First-principles data

When AgBi2RuO6 [R3, no. 146] is calculated with r2SCAN meta-GGA, the mean Bader charge on silver atoms is 0.69 e, the mean Bader charge on bismuth atoms is 1.98 e, the mean Bader charge on ruthenium atoms is 2.01 e and the mean Bader charge on oxygen atoms is -1.11 e. When langasite-type La3Zn3SbSi2O14 is calculated with r2SCAN meta-GGA, the 5d orbital population per La atom (occupied states) is 1.1, the VBM-referenced center of mass of the occupied La 5d partial DOS is -2.78 eV, the 4f orbital population per La atom (occupied states) is 0.2, the VBM-referenced center of mass of the occupied La 4f partial DOS is -1.90 eV, the 3d orbital population per Zn atom (occupied states) is 9.9 and the VBM-referenced center of mass of the occupied Zn 3d partial DOS is -3.82 eV. When ZrWFe4 [F-43m] is calculated with r2SCAN meta-GGA, the 4d orbital population per Zr atom (occupied states) is 3.2, the occupied Zr 4d band centre relative to EF is -2.35 eV, the 5d orbital population per W atom (occupied states) is 5.1, the occupied W 5d band centre relative to EF is -2.05 eV, the 3d orbital population per Fe atom (occupied states) is 6.7 and the occupied Fe 3d band centre relative to EF is -2.58 eV. When Ba4In2Se2S5 [P4/mbm, no. 127] is calculated with r²SCAN+rVV10 shifted to the HSE06 gap, the n∞ is 2.33, the optical dielectric constant is 5.43, the refractive index n (λ = 589 nm) is 2.45, the birefringence Δn at long wavelengths is 0.084, the birefringence Δn at 589 nm is 0.104 and the constringence is 14.